First-principles data

[r²SCAN+rVV10] amorphous HfO2 with a surface OH density of 6.7 nm⁻², band of the O-H stretch of OH bonded to two Hf (the highest in wavenumber of 3 such; one mode per cell), cell area 1.2 nm² (remark: such values missed their lab check in r2SCAN+rVV10; one small patch, and a learned potential made the glass): harmonic frequency = 3855 cm-1, anharmonicity-corrected wavenumber (Morse model) = 3668 cm-1, harmonic wavenumber after deuteration (H → D) = 2807 cm-1
[HISS] interstitial O in amorphous InGaZnO4 (cooled at 3 K/ps), at a site where it rests at charge 0 as a peroxide ion, with O bonded to In at 2.19 Å, In at 2.22 Å, Zn at 2.26 Å, and O bonded to Ga at 2.10 Å, Zn at 2.11 Å (remark: a learned potential made the glass; not checked against measurements, and a related check on crystals missed; one site in one model): Ec − ε(2−/0) = 1.63 eV, ε(2−/0) − Ev = 2.03 eV
[LAK on r²SCAN geometries] amorphous oxide with a metal composition of In:Ga:Zn = 5:1:6, interstitial H (charge 0; with a neutral H atom or a hole on O) (remark: not checked against measurements; a learned potential made the glass; such forms are almost never the stable ones; most sites ionize in HSE06): average overall EPR linewidth (standard deviation) from In, Ga and H hyperfine interactions for 10 sites = 15.0 mT, lowest root-mean-square width of the overall ESR hyperfine envelope from In, Ga and H nuclei among 10 sites = 8.3 mT, largest overall EPR linewidth (standard deviation) from In, Ga and H hyperfine interactions across 10 sites = 22.5 mT, standard deviation (1σ) across 10 sites of the overall rms ESR linewidth from In, Ga and H hyperfine coupling = 4.4 mT
[GGA-PBEsol] cubic AlP, Cu in an interstitial position, q = +1: Cu–P distance to the 4 nearest P neighbors = 2.39 Å, Cu–P bond-stretching stiffness for each of the 4 P atoms closest to Cu = 2.6 eV/Å², Cu–Al distance to the 6 nearest Al neighbors = 2.79 Å, Cu–Al bond-stretching stiffness for each of the 6 Al atoms closest to Cu = 1.0 eV/Å²
[HSE06 on r²SCAN geometries] amorphous oxide with a metal composition of In:Ga:Zn = 1:4:1, O atom (bonded to 4 Ga; 3.60 Å from the defect) at an O vacancy holding one H (charge -1; as H on metal; the missing O was bonded to 3 Ga; nearest metals Ga at 1.8 Å, Ga at 2.2 Å, Ga at 2.4 Å, Ga at 2.8 Å and Zn at 3.2 Å) (remark: such values missed their lab check; a learned potential made the glass; it may ionize in a larger cell; metals trap two of the electrons, and in HSE06 such forms are almost never as stable as charge +1): oxygen-17 quadrupolar coupling C_Q = 2.82 MHz
[rev-vdW-DF2] amorphous SiO2 with a surface OH density of 4.1 nm⁻², band of the antisymmetric C-H stretch of CH3 bonded to N (the lower in wavenumber of 2 such; one mode per cell) at the reacting site after the step O-H* + SiMe3(NMe2) → O-SiMe2(NMe2)* + CH4, cell area 1.5 nm² (remark: such values missed their lab check in r2SCAN+rVV10; one small patch, and a learned potential made the glass; the product may have lower forms): harmonic frequency = 2971 cm-1
[ωB97X-D3(BJ)] gaseous SeCl(NCO)⁻, doublet, anion of: chloro(isocyanato)selenium: stockholder (Hirshfeld) charge on Se = -0.04 e, stockholder (Hirshfeld) charge on Cl = -0.48 e, Hirshfeld charge on the isocyanato ligand = -0.47 e, integrated spin density on the Se atom (Hirshfeld partitioning) = 0.73, integrated spin density on the Cl atom (Hirshfeld partitioning) = 0.14, Hirshfeld spin population on the isocyanato ligand = 0.13
[ωB97M-V/SMD//B3LYP-D4 with 12 explicit outer waters] reaction [WO2(OH)2(H2O)2] + H4SiO4 ⇌ [WO2(H3SiO4)(OH)(H2O)2] + H2O in aqueous solution, ligand, in any protonation state: silicate (remark: not checked against measurements, and ωB97M-V/SMD's mean absolute error on binding constants is 1.8 log units): log10(Keq) at T = 25 °C = 0.7, standard reaction Gibbs energy at 25 °C = -4.0 kJ mol⁻¹
[PBEsol on rescaled r²SCAN geometries] TiSi2 (Fddd, no. 70), unsupported Ø 0.81 nm nanowire with [010] axial orientation, made, a shortest and c longest, Ti10Si20 per period, 30 atoms in total (remark: partly reconstructed from the ideal cut; functionals differ widely on its moments): density of states at the Fermi level = 0.542 states/(eV atom)
[r²SCAN] Hf0.75Zr0.25O2 (polar orthorhombic Pca2₁) doped with Al on 12.5% of the cation sublattice and charge-balanced by vacancies on 3.12% of O sites, no applied stress, random alloy modelled by one Hf21Zr7Al4O62 SQS, single-domain, axis convention: 1 the longest axis, 3 parallel to P on the fluorite-referenced branch (remark: not checked against measurements): d33,f (clamped film, along c) = -8.01 pm/V
[LAK on r²SCAN geometries] heavily In-doped Si3Ge (P-4m2) with 2.08% substitution on the Si sublattice (7.5×10²⁰ cm⁻³), ordered alloy, periodic array of neutral dopants, site beside 2 Si and 2 Ge, at the undoped r2SCAN lattice, site symmetry mm2, no spin-orbit coupling (remark: the same calculation in HSE06 missed its lab check; another form is close in energy, and other methods may prefer it): c-axis optical effective mass of the pure host with the Fermi level rigidly shifted to give the same hole density = 0.359 m_e, optical effective mass in the plane normal to c of the pure host with the Fermi level rigidly shifted to give the same hole density = 0.358 m_e
[HSE06 on r²SCAN+rVV10 geometries] ZrO2 (polar orthorhombic Pca2₁) doped with Al on 6.25% of the cation sublattice and charge-balanced by vacancies on 1.56% of O sites, zero external stress, single Zr30Al2O63 SQS cell, concerted ferroelectric switching by O migration across the cation layers via Pbcm (remark: not checked against measurements): ferroelectric switching barrier = 158.0 meV per formula unit
[PBE0-D3(BJ)//ωB97X-D3(BJ)] gaseous CoHCl2, name: dichlorohydridocobalt (remark: not checked against measurements; not a one-electron transition, so may not be a spectrum's first strong band): anion vertical electron detachment energy (VEDE) = 4.18 eV
[RPBE//r²SCAN+rVV10] pristine W(110), reaction Al(iBu)3 → C12H26Al* + H* (by C-H scission; Al(iBu)3 = triisobutylaluminium), 1.48 nm² supercell (remark: r2SCAN+rVV10 missed its lab check on barriers): activation energy Ea referenced to the adsorbed state = 0.50 eV, apparent activation energy relative to the separated reactants = 0.49 eV
[r²SCAN] Si DB with Si_2O backbonding near the interface of HfO2/SiO2/Si(001), 0.5 Å into the Si from interface 4, the lower (001) face of Si against SiO2, total charge 0, reaction: Si-H + HCl → Si-Cl + H2 (remark: one path at one site in one model; not checked against measurements): E_rel of the initial state (ref. charge-neutral passivated site alone and free HCl) = -0.41 eV, ΔETS relative to a lone neutral passivated DB and HCl gas = 0.55 eV, final-state energy relative to the isolated neutral passivated site and gas-phase HCl = -0.71 eV, reaction energy referenced to isolated reactants, with the products fully separated = -0.89 eV
[PBEsol on HSE06 geometries] beta-Si3N4 (P6_3/m, no. 176), Mg-O pair (Mg(Si)–O(N)), charge 0, spin 1/2, on the N site with 3 Si at a mean 1.74 Å, about C1 symmetry, nucleus: Si with 4 N at 1.72 to 1.74 Å, 1.74 Å from the atom with the most spin, the lower in isotropic coupling's size of 2 such (remark: the isotropic part lacks core polarization): ²⁹Si Fermi contact term = 18.7 MHz, anisotropic part b of the silicon-29 hyperfine interaction (where A∥ = a + 2b) = 0.41 MHz
[DD-RSH-CAM] alpha-GeSe (Pnma), interstitial Ta (remark: this charge state isn't settled): minimum Ta–Se interatomic distance in charge state +4 = 2.53 Å, minimum Ta–Se interatomic distance in charge state +3 = 2.37 Å, minimum Ta–Se interatomic distance in charge state +2 = 2.44 Å, minimum Ta–Se interatomic distance in charge state +1 = 2.46 Å, minimum Ta–Se interatomic distance in charge state -1 = 2.48 Å
[r²SCAN+rVV10] hydrogenated amorphous silicon carbonitride (SiCN:H) with 39% H (modelled as Si36N22C28H54), reaction Si-N + HBr → Si-Br + H-N of one molecule with one Si-N bond, at one 1.76 Å bond picked for a low transition state, with the attacked Si bonded to 1 H, 1 N and 2 C, and the leaving N to 3 Si at angles of 112° and 128° to the bond (remark: barely checked against measurements; the glass is a bond-switching model; probably about 0.2 eV too low, to judge by coupled cluster on molecules; the molecule is no longer intact at the start; a higher saddle may lie on the way): activation barrier ΔE‡ referenced to the molecule's most stable precursor state at the bond = 0.77 eV
[r²SCAN] (11-20) TB in MoP (WC structure): minimum Mo-Mo distance = 2.96 Å, minimum Mo-P distance = 2.36 Å, minimum P-P distance = 3.18 Å
[r²SCAN on r²SCAN+rVV10 geometries] unsupported slab model of β-Ga2O3(001) built from 6 cation layers of the C2/m crystal, 2×1 slab supercell, top and bottom each binding 5 H2O per 37 Å² cell, (hkl) in the 12.2 × 3.0 × 5.8 Å setting (remark: not checked against measurements): energy relative to the bulk β (C2/m) phase and free H2O at 0 K = -204.1 meV per cation
[ωB97X-D3(BJ)] gaseous SiHBr2⁻, singlet, anion of: dibromosilyl radical: harmonic vibrational wavenumber (mode 1 of 6, in increasing order) = 97 cm-1, harmonic vibrational wavenumber (mode 2 of 6, in increasing order) = 314 cm-1, harmonic vibrational wavenumber (mode 3 of 6, in increasing order) = 333 cm-1, harmonic vibrational wavenumber (mode 4 of 6, in increasing order) = 728 cm-1, harmonic vibrational wavenumber (mode 5 of 6, in increasing order) = 744 cm-1, harmonic vibrational wavenumber (mode 6 of 6, in increasing order) = 2007 cm-1
[LDA on r²SCAN+rVV10 geometries] (11-20)-cut slab of B4 (wurtzite, P63mc) AlN with 10 cationic layers and vacuum on both sides, 3 H2O adsorbed on each surface per 27 Å² cell (remark: not checked against measurements; sensitive to the arrangement of H): magnitude of the vacuum-level offset between the two faces = 0.00 eV
[RPBE on rescaled rev-vdW-DF2 geometries] In in place of one Al atom in the top plane of the Al-terminated θ-CuAl2(001) surface (remark: the same calculation in rev-vdW-DF2 missed its lab check on pure metals): E_subst for In replacing Al, with μ(In) = E(InH3, gas) − (3/2)E(H2, gas) and μ(Al) = E(solid Al) per atom = -1.83 eV, segregation energy ΔE_seg referenced to a like site 4.7 Å beneath the surface (negative values favour this site) = -0.83 eV
[r²SCAN+rVV10//rev-vdW-DF2] N(CH3)2 transfer from adsorbed Al(N(CH3)2)(Cp) to the Al/Sc-terminated Al3Sc(111) surface leaving adsorbed Al(Cp) (remark: the same calculation in rev-vdW-DF2 missed its lab check): activation energy from the adsorbed reactant = 0.85 eV
[LAK on r²SCAN geometries] amorphous In-Ga-Zn oxide (In:Ga:Zn = 1:1:2), O atom (bonded to 1 In, 1 Ga and 1 Zn; 3.01 Å from the defect) at an O vacancy holding one H (charge -1; as H on metal; the missing O was bonded to 2 Ga and 1 Zn; nearest metals In at 1.8 Å, Zn at 2.1 Å, Ga at 2.7 Å, In at 3.0 Å and Ga at 3.1 Å) (remark: such values missed their lab check; a learned potential made the glass; it may ionize in a larger cell; metals trap two of the electrons, and in HSE06 such forms are almost never as stable as charge +1): oxygen-17 quadrupolar coupling C_Q = 3.88 MHz
[B2GP-PLYP-D3(BJ)//ωB97X-D3(BJ)] ionizing collision of an electron with a free ZrClBr molecule producing ZrCl + Br⁺ + 2e (remark: not checked against measurements; a ground state's spin is unsure): thermochemical threshold Eth(0 K) = 16.50 eV
[r²SCAN] amorphous oxide of In and Zn in the atomic ratio 1:5, O atom (bonded to 4 Zn; 2.89 Å from the defect) at interstitial H (charge +1; as a hydroxyl; nearest metals Zn at 2.4 Å, Zn at 2.5 Å, Zn at 2.5 Å, Zn at 2.6 Å and Zn at 2.7 Å) (remark: not checked against measurements; a learned potential made the glass; includes a lasting rearrangement of the glass; without the cell's charged background, about 0.2 eV higher per unit of positive charge; with the core hole its sign may differ): initial-state ΔBE(O 1s) vs. the O mean in the defect-free film = -0.10 eV, initial-state O 1s core-level shift (CLS) from the same atom's binding energy in the pristine structure = 0.22 eV
[r²SCAN+rVV10] polar orthorhombic ZrO2 whose cation sites are 6.25% Y and 3.12% Ge, with 1.56% of the O sites vacant to compensate, zero external stress, single Zr29Y2GeO63 SQS cell, concerted ferroelectric switching by O migration across the cation layers via Pbcm: mean distance moved by the anions relative to the cations = 0.757 Å, path-averaged Z* per anion = -2.01 e
[harmonic transition-state theory on optB88-vdW//rev-vdW-DF2] reaction Ir(PF3)2* → Ir(PF3)* + PF3* on Si-terminated IrSi(011) (axes b < a < c) (remark: the same calculation in rev-vdW-DF2 missed its lab check on barriers): log10(kf/s⁻¹) at 200 °C = 0.0, log10(kf/s⁻¹) at 300 °C = 2.2, log10(kf/s⁻¹) at 400 °C = 3.7, lg(k_rev/s⁻¹) at 300 °C, site-normalised, unit coverages = 6.5
[r²SCAN+rVV10] P4mm PbZr0.5Ti0.5O3(001) slab between two SrO-terminated SrRuO3(001) electrodes held at the same potential, 17 cation planes thick, ending in (Zr,Ti)O2, ordered alloy, cubic perovskite SrRuO3 strained to fit the film, abrupt single-domain model, at the interface that the polarization points away from (remark: not checked against measurements): number of contacts from film O to electrode Sr, normalized by interface area = 25.2 per nm², closest O(film)···Sr(electrode) contact = 2.60 Å, average O–Sr contact length (O in the film, Sr in the electrode) = 2.60 Å, number of contacts from film Zr to electrode Sr, normalized by interface area = 12.6 per nm², closest Zr(film)···Sr(electrode) contact = 3.43 Å, average Zr–Sr contact length (Zr in the film, Sr in the electrode) = 3.43 Å
[ωB97M-V//ωB97X-D3(BJ)] gaseous Rh(OAc), name: (acetato)rhodium (remark: not checked against measurements; a ground state's spin is unsure): EA (adiabatic) = 0.80 eV, anion vertical electron detachment energy (VEDE) = 1.17 eV
[r²SCAN+rVV10//rev-vdW-DF2] reaction Al(CH3)* → Al* + CH3* on Al-terminated γ-TiAl(110) (remark: this method puts whole depositions too far uphill; the slab's lower magnetic state isn't used): reaction energy at infinite separation of the adsorbed species = 1.29 eV